| compound | case | theory | remark | result |
|---|---|---|---|---|
| amorphous SiO2 with 4.1 OH per nm² | reaction O-H* + SiH3Me → O-SiH2Me* + H2 (first ligand exchange), 1.45 nm² cell | r²SCAN+rVV10 | one patch of a glass that a learned potential made | lower bound on the magnitude of the unstable-mode frequency at the transition state 837 cm⁻¹ |
| Si(111), with one H on each top Si atom | etch step (*Si)GeCl3 → *SiCl + GeCl2(g) (GeCl2 leaving), 1.15 nm² cell | r²SCAN+rVV10 | so low a frequency is only rough | lower bound on the wavenumber of the unstable (imaginary) mode at the TS 149 cm⁻¹ |